First-principles data

VPd (space group Pmma, No. 51), uniaxial ε_[100] = +1.5%, ε⊥ = 0; PBEsol; computed VBM–CBM gap: 0.00 eV
CsBeBrCl2 (space group Cc), +2.4% uniaxial strain along [100]; PBEsol; computed VBM–CBM gap: 5.05 eV
LiSc2TaO6 (space group R3, No. 146), +2.25% biaxial strain parallel to (0001), zero out-of-plane strain; GW (G₀W₀@PBEsol); computed VBM–CBM gap: 6.21 eV
LiCa4B3N6 (space group Im-3m, No. 229); SOGGA11-X; computed VBM–CBM gap: 5.24 eV
Mg3HfZr2Ir3Al3 (space group Imm2); GW (G₀W₀@HSE06); computed VBM–CBM gap: 1.62 eV
GaAl2PAs2 (space group I-4m2, No. 119); r2SCAN; computed VBM–CBM gap: 1.73 eV
β-SrHN; HSE06; computed VBM–CBM gap: 3.16 eV
KLaAg2I6 (space group R3, No. 146); TASK; computed VBM–CBM gap: 2.84 eV
SrAl2P2 (space group P63/mmc, No. 194); PBEsol (remark: doubtful: the gap is so narrow that the bands may be crossed or inverted); computed VBM–CBM gap: 0.04 eV
WSi (space group P4/nmm, No. 129), uniaxial [100] strain of -1%; HSE06; computed VBM–CBM gap: 0.00 eV
Cd2AlPO2 (space group Cmc21, No. 36); DD-r2SCANH; computed VBM–CBM gap: 1.85 eV
CoNi8 (space group I4/mmm, No. 139); LDA; computed VBM–CBM gap: 0.00 eV